Simulation summary

## polar orthorhombic hafnium oxide (#29), complex formed by La on the Hf site and a H interstitial (La_Hf–H_i), charge -1, spin 1/2, about C1 symmetry, nucleus: O with 4 Hf at 2.10 to 2.29 Å and 1 H at 2.22 Å, 2.22 Å from the atom with the most spin
PBEsol on HSE06 geometries results
remark: this charge is never the stable one; the electron may be partly the host's own
a_iso(¹⁷O): -28.0 MHz
A_dip(¹⁷O) (A∥ = A_iso + 2A_dip): -7.90 MHz
eQV_zz/h at the ¹⁷O nucleus: -1.35 MHz
∫(ρ↑ − ρ↓) dV over the atom's Voronoi cell: 0.051 electrons

## alpha-Al2O3 (R-3c), Ca on Al's site next to F on O's site, charge -1, spin 1/2, about C1 symmetry, nucleus: O with 4 Al at 1.86 to 1.99 Å, 1.88 Å from the atom with the most spin
HSE06 results
remark: this charge is never the stable one
a_iso(¹⁷O): -99.7 MHz
A_dip(¹⁷O) (A∥ = A_iso + 2A_dip): -6.06 MHz
eQV_zz/h at the ¹⁷O nucleus: 2.08 MHz
η_Q: 0.42
∫(ρ↑ − ρ↓) dV over the atom's Voronoi cell: 0.067 electrons
s contribution to the site's PAW-sphere spin magnetisation: 0.010 electrons

## monoclinic ZrO2 (P21/c), Sr on Zr's site next to Ta on Zr's site, charge -2, spin 1/2, about C1 symmetry, nucleus: O with 1 Ta at 2.04 Å and 2 Zr at 2.09 to 2.15 Å, 2.04 Å from the atom with the most spin
HSE06 results
a_iso(¹⁷O): 3.94 MHz
A_dip(¹⁷O) (A∥ = A_iso + 2A_dip): -2.92 MHz
eQV_zz/h at the ¹⁷O nucleus: -1.77 MHz
η_Q: 0.78
∫(ρ↑ − ρ↓) dV over the atom's Voronoi cell: 0.034 electrons
s contribution to the site's PAW-sphere spin magnetisation: -0.001 electrons